Compound	Space group	Theory	Result
MoO12W4	P1, No. 1	r2SCAN+U	n-type DOS effective mass 1.1 m_0; conduction-band effective DOS at 300 K 3e+19 per cm³; CB1–CB2 separation within the CBM spin channel 0.22 eV; effective mass of a hole (m*h) 2.8 m_0; mh* (DOS) 5.5 m_0; effective DOS Nv (T = 300 K) 3.2e+20 per cm³
C7H3OClF2	P-1, No. 2	r2SCAN+rVV10	n-type DOS effective mass 11 m_0; conduction-band effective DOS at 300 K 9.6e+20 per cm³; energy distance from the lowest conduction band to the next 0.17 eV; effective mass of a hole (m*h) 3.6 m_0; mh* (DOS) 5.2 m_0; effective DOS Nv (T = 300 K) 3e+20 per cm³
Bi2Cs3PmTe6	C2/m, No. 12	r2SCAN+rVV10	n-type DOS effective mass 0.76 m_0; conduction-band effective DOS at 300 K 1.7e+19 per cm³; energy distance from the lowest conduction band to the next 0.34 eV; effective mass of a hole (m*h) 1.2 m_0; mh* (DOS) 4.0 m_0; effective DOS Nv (T = 300 K) 2e+20 per cm³
K2MgS6Zr2	C2/m, No. 12	r2SCAN+rVV10	n-type DOS effective mass 2.0 m_0; conduction-band effective DOS at 300 K 7e+19 per cm³; energy distance from the lowest conduction band to the next 0.21 eV; effective mass of a hole (m*h) 0.81 m_0; mh* (DOS) 2.0 m_0; effective DOS Nv (T = 300 K) 7.3e+19 per cm³
CeCs2Pu2Se6	C2/m, No. 12	r2SCAN+rVV10	n-type DOS effective mass 7.3 m_0; conduction-band effective DOS at 300 K 4.9e+20 per cm³; CB1–CB2 separation within the CBM spin channel 0.01 eV; spin splitting between the conduction band edges 0.42 eV; mh* (DOS) 17 m_0; effective DOS Nv (T = 300 K) 1.7e+21 per cm³
Cl8FeNa5	Cmmm, No. 65	r2SCAN+U+rVV10	n-type DOS effective mass 22 m_0; conduction-band effective DOS at 300 K 2.7e+21 per cm³; CB1–CB2 separation within the CBM spin channel 0.00 eV; effective mass of a hole (m*h) 10 m_0; mh* (DOS) 6.5 m_0; effective DOS Nv (T = 300 K) 4.2e+20 per cm³
AgCa2O8Rh3	R3m, No. 160	DFT-r2SCAN	n-type DOS effective mass 11 m_0; conduction-band effective DOS at 300 K 9.6e+20 per cm³; CB1–CB2 separation within the CBM spin channel 0.13 eV; effective mass of a hole (m*h) 3.8 m_0; mh* (DOS) 8.7 m_0; effective DOS Nv (T = 300 K) 6.5e+20 per cm³
K3TmSi2O7	P63/mcm	DFT-r2SCAN	n-type DOS effective mass 0.57 m_0; conduction-band effective DOS at 300 K 1.1e+19 per cm³; energy distance from the lowest conduction band to the next 0.55 eV; effective mass of a hole (m*h) 2.1 m_0; mh* (DOS) 2.4 m_0; effective DOS Nv (T = 300 K) 9.5e+19 per cm³
C22H18F4I2N2S2	P-1, No. 2	r2SCAN+rVV10	n-type DOS effective mass 5.0 m_0; conduction-band effective DOS at 300 K 2.8e+20 per cm³; energy distance from the lowest conduction band to the next 0.26 eV; effective mass of a hole (m*h) 3.7 m_0; mh* (DOS) 6.0 m_0; effective DOS Nv (T = 300 K) 3.7e+20 per cm³
LaMnO6Po	C2/c, No. 15	r2SCAN+U	n-type DOS effective mass 1.3 m_0; conduction-band effective DOS at 300 K 3.7e+19 per cm³; CB1–CB2 separation within the CBM spin channel 0.04 eV; effective mass of a hole (m*h) 3.6 m_0; mh* (DOS) 4.3 m_0; effective DOS Nv (T = 300 K) 2.2e+20 per cm³
AlBa2BiS5	Cmc21, No. 36	r2SCAN+rVV10	n-type DOS effective mass 2.1 m_0; conduction-band effective DOS at 300 K 7.7e+19 per cm³; energy distance from the lowest conduction band to the next 0.00 eV; effective mass of a hole (m*h) 1.5 m_0; mh* (DOS) 2.5 m_0; effective DOS Nv (T = 300 K) 1e+20 per cm³
CsHfCl5	Immm	r2SCAN+rVV10	n-type DOS effective mass 2.9 m_0; conduction-band effective DOS at 300 K 1.2e+20 per cm³; energy distance from the lowest conduction band to the next 0.01 eV; effective mass of a hole (m*h) 3.6 m_0; mh* (DOS) 6.1 m_0; effective DOS Nv (T = 300 K) 3.7e+20 per cm³
B4Bi4O14	P-1, No. 2	DFT-r2SCAN	n-type DOS effective mass 6.9 m_0; conduction-band effective DOS at 300 K 4.5e+20 per cm³; CB1–CB2 separation within the CBM spin channel 0.14 eV; spin splitting between the conduction band edges 2.13 eV; effective mass of a hole (m*h) 3.5 m_0; mh* (DOS) 6.9 m_0
PaPu2S6Tl2	C2/m, No. 12	r2SCAN+rVV10	n-type DOS effective mass 16 m_0; conduction-band effective DOS at 300 K 1.6e+21 per cm³; CB1–CB2 separation within the CBM spin channel 0.02 eV; mh* (DOS) 16 m_0; effective DOS Nv (T = 300 K) 1.6e+21 per cm³; energy offset ΔE to the next same-spin valence band 0.63 eV
AlAsSZn	R3m, No. 160	DFT-r2SCAN	n-type DOS effective mass 0.20 m_0; conduction-band effective DOS at 300 K 2.3e+18 per cm³; energy distance from the lowest conduction band to the next 1.50 eV; effective mass of a hole (m*h) 0.54 m_0; mh* (DOS) 1.3 m_0; effective DOS Nv (T = 300 K) 3.7e+19 per cm³
Ni4P6Sr	C2/c, No. 15	DFT-r2SCAN	n-type DOS effective mass 0.67 m_0; conduction-band effective DOS at 300 K 1.4e+19 per cm³; energy distance from the lowest conduction band to the next 0.35 eV; effective mass of a hole (m*h) 0.62 m_0; mh* (DOS) 1.9 m_0; effective DOS Nv (T = 300 K) 6.5e+19 per cm³
KMgP3O9	P-6c2	DFT-r2SCAN	n-type DOS effective mass 0.53 m_0; conduction-band effective DOS at 300 K 9.8e+18 per cm³; energy distance from the lowest conduction band to the next 1.17 eV; effective mass of a hole (m*h) 3.4 m_0; mh* (DOS) 7.6 m_0; effective DOS Nv (T = 300 K) 5.2e+20 per cm³
Ba2Cs3PaS6	C2/m, No. 12	r2SCAN+rVV10	n-type DOS effective mass 17 m_0; conduction-band effective DOS at 300 K 1.8e+21 per cm³; energy distance from the lowest conduction band to the next 0.16 eV; effective mass of a hole (m*h) 2.9 m_0; mh* (DOS) 8.1 m_0; effective DOS Nv (T = 300 K) 5.8e+20 per cm³
CsCuKSb	Cmcm, No. 63	r2SCAN+rVV10	n-type DOS effective mass 0.60 m_0; conduction-band effective DOS at 300 K 1.2e+19 per cm³; energy distance from the lowest conduction band to the next 0.63 eV; effective mass of a hole (m*h) 0.80 m_0; mh* (DOS) 0.77 m_0; effective DOS Nv (T = 300 K) 1.7e+19 per cm³
C7H13FeNO9	P-1, No. 2	r2SCAN+U+rVV10	n-type DOS effective mass 6.1 m_0; conduction-band effective DOS at 300 K 3.8e+20 per cm³; CB1–CB2 separation within the CBM spin channel 0.10 eV; spin splitting between the conduction band edges 0.01 eV; mh* (DOS) 13 m_0; effective DOS Nv (T = 300 K) 1.1e+21 per cm³
C14H18N2O3S	P-1, No. 2	r2SCAN+rVV10	n-type DOS effective mass 9.5 m_0; conduction-band effective DOS at 300 K 7.3e+20 per cm³; energy distance from the lowest conduction band to the next 0.00 eV; effective mass of a hole (m*h) 26 m_0; mh* (DOS) 14 m_0; effective DOS Nv (T = 300 K) 1.3e+21 per cm³
GaS2Sc	P63/mmc, No. 194	DFT-r2SCAN	n-type DOS effective mass 3.3 m_0; conduction-band effective DOS at 300 K 1.5e+20 per cm³; energy distance from the lowest conduction band to the next 0.00 eV; effective mass of a hole (m*h) 0.27 m_0; mh* (DOS) 0.28 m_0; effective DOS Nv (T = 300 K) 3.8e+18 per cm³
CaSn5Te6	C2/m, No. 12	r2SCAN+rVV10	n-type DOS effective mass 0.25 m_0; conduction-band effective DOS at 300 K 3.2e+18 per cm³; energy distance from the lowest conduction band to the next 0.14 eV; effective mass of a hole (m*h) 0.11 m_0; mh* (DOS) 0.12 m_0; effective DOS Nv (T = 300 K) 1e+18 per cm³
CCaN2	Pnma, No. 62	DFT-r2SCAN	n-type DOS effective mass 1.7 m_0; conduction-band effective DOS at 300 K 5.4e+19 per cm³; energy distance from the lowest conduction band to the next 0.00 eV; effective mass of a hole (m*h) 1.4 m_0; mh* (DOS) 3.4 m_0; effective DOS Nv (T = 300 K) 1.6e+20 per cm³